First-principles data

LiSrAs (space group Pnma, #62) by the RPA on formation and cohesion (on PBEsol's orbitals) => cohesive energy E_coh from ACFDT-RPA 3.09 eV/atom
NbSeBr₃ (space group P2/c, #13) by HSE => calculated smallest direct band-gap energy Eg,dir 1.86 eV
RaPtI₆ (space group C2/c, #15) by r2SCAN+rVV10 => atomic volume 37.2 Å^3/atom
CoI₂ (space group I4̄, #82) by r2SCAN+U => atomic volume 57.1 Å^3/atom